{"formula": "tetragonal RhIr8", "sg": "I4/mmm", "xc": "DFT-r2SCAN", "plasma frequency ω_p [eV]": 8.86, "root-mean-square Fermi velocity [×10⁵ m/s]": 6.88, "electrical resistivity times electron MFP [×10⁻¹⁶ Ω m²]": 4.60, "minimum unscreened plasma frequency [eV]": 8.81, "plasma frequency along the direction where it is highest [eV]": 8.89, "product of bulk resistivity and mean free path (ρ_0λ) along the optimal axis [×10⁻¹⁶ Ω m²]": 4.55}
{"formula": "tetragonal Y2NiIrB2N2", "sg": "P-4m2", "xc": "DFT-r2SCAN", "plasma frequency ω_p [eV]": 4.35, "root-mean-square Fermi velocity [×10⁵ m/s]": 5.18, "electrical resistivity times electron MFP [×10⁻¹⁶ Ω m²]": 14.5, "minimum unscreened plasma frequency [eV]": 4.08, "plasma frequency along the direction where it is highest [eV]": 4.83, "product of bulk resistivity and mean free path (ρ_0λ) along the optimal axis [×10⁻¹⁶ Ω m²]": 13.2}
{"formula": "LaRuGa", "sg": "P4/nmm", "xc": "DFT-r2SCAN", "plasma frequency ω_p [eV]": 2.12, "root-mean-square Fermi velocity [×10⁵ m/s]": 3.21, "electrical resistivity times electron MFP [×10⁻¹⁶ Ω m²]": 38.5, "minimum unscreened plasma frequency [eV]": 1.97, "plasma frequency along the direction where it is highest [eV]": 2.18, "product of bulk resistivity and mean free path (ρ_0λ) along the optimal axis [×10⁻¹⁶ Ω m²]": 37.8}
{"formula": "monoclinic Sc2Pt2GaGe3", "sg": "Cm", "xc": "DFT-r2SCAN", "plasma frequency ω_p [eV]": 3.31, "root-mean-square Fermi velocity [×10⁵ m/s]": 5.74, "electrical resistivity times electron MFP [×10⁻¹⁶ Ω m²]": 27.4, "minimum unscreened plasma frequency [eV]": 2.43, "plasma frequency along the direction where it is highest [eV]": 4.08, "product of bulk resistivity and mean free path (ρ_0λ) along the optimal axis [×10⁻¹⁶ Ω m²]": 18.2}
{"formula": "cubic ScTiNiIr", "sg": "F-43m", "xc": "DFT-r2SCAN", "plasma frequency ω_p [eV]": 2.64, "root-mean-square Fermi velocity [×10⁵ m/s]": 2.51, "electrical resistivity times electron MFP [×10⁻¹⁶ Ω m²]": 19.6}
{"formula": "hexagonal Hf3Zr3AuSb2", "sg": "P-62m", "xc": "DFT-r2SCAN", "plasma frequency ω_p [eV]": 3.02, "root-mean-square Fermi velocity [×10⁵ m/s]": 3.74, "electrical resistivity times electron MFP [×10⁻¹⁶ Ω m²]": 20.6, "minimum unscreened plasma frequency [eV]": 1.45, "plasma frequency along the direction where it is highest [eV]": 4.81, "product of bulk resistivity and mean free path (ρ_0λ) along the optimal axis [×10⁻¹⁶ Ω m²]": 8.23}
{"formula": "cubic RuIr3", "sg": "Pm-3m", "xc": "DFT-r2SCAN", "plasma frequency ω_p [eV]": 10.01, "root-mean-square Fermi velocity [×10⁵ m/s]": 7.90, "electrical resistivity times electron MFP [×10⁻¹⁶ Ω m²]": 4.06}
{"formula": "Mg2Rh5AlSi2", "sg": "P4/mbm", "xc": "DFT-r2SCAN", "plasma frequency ω_p [eV]": 2.99, "root-mean-square Fermi velocity [×10⁵ m/s]": 4.69, "electrical resistivity times electron MFP [×10⁻¹⁶ Ω m²]": 27.8, "minimum unscreened plasma frequency [eV]": 2.13, "plasma frequency along the direction where it is highest [eV]": 4.20, "product of bulk resistivity and mean free path (ρ_0λ) along the optimal axis [×10⁻¹⁶ Ω m²]": 14.3}